At the r²SCAN level, Nb on Zr's site next to Sr on Zr's site in monoclinic ZrO2 (P21/c) shows an E(d = 4.56 Å) − E(nearest pair) for q = -1 (lowest found) of 0.30 eV. According to r2SCAN with HSE06 band edges, Cl_Se in BaB₂Se₆ (Cmce) (site 16g at 0.21 0.19 0.59) has a (+1/0) CTL above the VBM of 0.91 eV, a (+1/0) CTL below the CBM of 1.81 eV, a (0/−1) CTL above the VBM of 1.04 eV and a (0/−1) CTL below the CBM of 1.67 eV. According to r²SCAN, V_W⁰ in intermetallic W₃Mo (Immm) (site 2a at 0 0 0, W-rich) has a defect formation energy without geometry optimisation of 3.51 eV and a ΔM_tot of 0.0 Bohr magnetons. At the r2SCAN with HSE06 band edges level, Hᵢ in yttrium tungsten nitride YWN₃ (P2₁/m) shows a (+1/0) CTL above the VBM of 2.36 eV, a (+1/0) CTL below the CBM of 0.02 eV, a (0/−1) CTL above the VBM of 2.37 eV and a (0/−1) CTL below the CBM of 0.01 eV. According to r²SCAN, intermetallic YGa(001) (Cmcm) (top layer YGa, then YGa) has a surface energy of 1.4 J/m^2. At the r2SCAN with HSE06 band edges level, interstitial Zn in CdZnO2 (Pna21) (remark: further charges may be stable) shows a (+2/+1) CTL above the VBM of 1.53 eV, a (+2/+1) CTL below the CBM of 0.07 eV, a (+1/0) CTL above the VBM of 1.58 eV and a (+1/0) CTL below the CBM of 0.02 eV. According to r2SCAN with HSE06 band edges, Hᵢ in wurtzite SiC (in the growth that favours it most) has a formation energy (EF = Eg/2) of 3.00 eV. At the HSE level, H₂TeO₄ (P2₁/c) shows a calculated electronic band gap of a single layer of 4.21 eV. According to HSE, the (101̄0) face of gadolinium manganese aluminum sulfide Gd₃MnAlS₇ (P6₃) (top layer half a plane of Mn, then 2 S, from the bulk band edges) has a conduction band minimum below the vacuum level of 2.7 eV. At the r2SCAN+U+rVV10 level, CoPO₃F·3H₂O(101) (P1̄) (top layer O, then FH, from the bulk band edges) shows an IP of 6.2 eV. According to r2SCAN+rVV10, V_S⁰ in suredaite (PbSnS₃) (site 4c at 0.29 0.25 0.71, S-rich) has an E_form of 1.7 eV. At the HSE level, F on Se's site in β-GaSe (P63/mmc) shows a (+1/0) CTL above the VBM of 0.88 eV, a (+1/0) CTL below the CBM of 1.00 eV, a (0/−1) CTL above the VBM of 0.94 eV and a (0/−1) CTL below the CBM of 0.94 eV. At the r2SCAN+rVV10 with HSE06 band edges level, O_As in MgSnAsP (I2₁2₁2₁) shows a no-phonon line energy for hole trapping by the defect in charge state -1 of 0.91 eV, a Franck-Condon shift dFC for capture of a hole by a center of charge -1 of 0.42 eV, a mean phonon energy ħω for hole capture at q = -1 of 21 meV, a lower-bound estimate of the Huang–Rhys parameter S for hole trapping in charge state -1 of 19.4, a classical barrier ΔEb for non-radiative hole capture in the -1 charge state of 0.15 eV and a luminescence band maximum for radiative capture of a hole by the defect with charge -1 of 0.49 eV. According to HSE, Lu on Hf's site next to N on O's site in monoclinic HfO2 (P21/c) (remark: the host may rearrange around Lu_Hf–N_O(+3)) has a net magnetic moment of the defect with charge +3 of 1 Bohr magnetons. According to DD-RSH-CAM, Mg_Sc in Sc₂TeS₂ (Immm) (remark: further charges may be stable) has a (0/−1) CTL above the VBM of 0.08 eV and a (0/−1) CTL below the CBM of 1.69 eV. According to DD-RSH-CAM, V_O in wollastonite-type CaGeO₃ (site 2i at 0.26 0.32 0.27) (remark: further charges may be stable) has a (+2/0) CTL above the VBM of 3.16 eV and a (+2/0) CTL below the CBM of 4.75 eV. At the r²SCAN level, the (010) face of yttrium ruthenium telluride Y₇Ru₂Te₂ (Imm2) (top layer half a plane of YTe₂, then Y) shows a work function Φ of 3.6 eV. According to HSE, the (101̄1) face of strontium iridium oxide Sr₄IrO₆ (R3̄c) (top layer Sr, then 2 O, from the bulk band edges) has an IP of 3.9 eV. At the r2SCAN+rVV10 level, BiOS(112) (I4/mmm) (top layer Bi, then S) shows an ESS − EV (filled surface states) of 0.10 eV and an isotropic surface stress f (tensile positive) of -0.8 N/m. According to r²SCAN, vacancy-mediated O self-diffusion in tetragonal SrTiO₃ (charge state +2) (remark: not checked against measurements) has a migration barrier for a nearest-neighbor hop of 2.77 Å of 0.53 eV. According to r2SCAN with HSE06 band edges, Oᵢ in strontium yttrium oxide SrY₂O₄ (Cmcm) has a no-phonon line energy for hole trapping by the defect in charge state -2 of 2.50 eV, a Franck-Condon shift dFC for capture of a hole by a center of charge -2 of 1.27 eV, a mean phonon energy ħω for hole capture at q = -2 of 45 meV, a lower-bound estimate of the Huang–Rhys parameter S for hole trapping in charge state -2 of 28.4, a classical barrier ΔEb for non-radiative hole capture in the -2 charge state of 0.30 eV and a luminescence band maximum for radiative capture of a hole by the defect with charge -2 of 1.23 eV. According to r2SCAN+rVV10 with HSE06 band edges, Dy_Sr in γ-Sr₂GeSe₄ (site 4a at 0 0 0) has a number of unpaired non-4f electrons (q = +1) of 0.00, a number of unpaired non-4f electrons (q = 0) of 1 and a number of unpaired non-4f electrons (q = -1) of 0.00. According to r2SCAN+rVV10 with HSE06 band edges, C_Sb in indium aluminum antimonide In₂AlSb₃ (I4̄m2) (site 4f at 0 0.5 0.58, in the growth that favours it most) has a formation energy (EF = Eg/2) of 2.54 eV. At the r2SCAN+U level, a randomly substituted solid solution of FeₓSc₁₋ₓF₃ (x = 0.75) (R3̄c) shows a V/N of 13 Å3/atom. According to HSE, Hᵢ-N_O in Si₂N₂O (Cmc2₁) has a net magnetic moment of the defect with charge +1 of 1 Bohr magnetons, a net magnetic moment of the defect with charge 0 of 0 Bohr magnetons and a net magnetic moment of the defect with charge -2 of 0 Bohr magnetons. At the r2SCAN+rVV10 level, the (101) surface of Sr10Bi4O3 (I4/mmm) (ending in half a plane of SrO over Sr, SrO and Sr) shows a surface energy of 0.5 J/m^2. According to r2SCAN with HSE06 band edges, B_Pb in intermetallic Ca₂Pb (Pnma) has a (0/−1) CTL above the VBM of 0.01 eV and a (0/−1) CTL below the CBM of 0.36 eV. According to r2SCAN with HSE06 band edges, Al on Ga's site in GaAl7O12 (R-3) (in the growth that favours it most) (remark: further charges may be stable; Its formation energy is below zero at every Fermi level, so either the crystal takes up this defect in bulk, or a competing phase that would limit it isn't listed) has a formation energy (EF = Eg/2) of -0.22 eV. At the r2SCAN+rVV10 with HSE06 band edges level, Si_As in SiAs₄Se₈ (F4̄3m) (in the growth that favours it most) shows a formation energy (EF = Eg/2) of 1.20 eV. According to r2SCAN+rVV10, the calcium bismuth selenide CaBi₂Se₄ (R3̄m) has an electron affinity of an isolated layer of 4.65 eV, a monolayer thickness between outermost atomic centers of 10.42 Å, a relaxation strain of the exfoliated layer of -0.2 %, an interlayer spacing in the crystal of 13.22 Å and a closest interlayer contact distance of 3.71 Å. According to r²SCAN, Cr3Si-type Nb₃Si(211) (top layer Nb, then NbSi) has an isotropic surface stress f (tensile positive) of 1.9 N/m. According to r2SCAN+rVV10, the (001) face of barium lanthanum selenide Ba₂La₂Se₅ (Cmce) (top layer half a plane of Ba₂Se, then LaSe₂) has a perpendicular relaxation of the outermost barium atoms away from the slab's central plane of -0.16 Å and a perpendicular relaxation of the outermost selenium atoms away from the slab's central plane of 0.55 Å.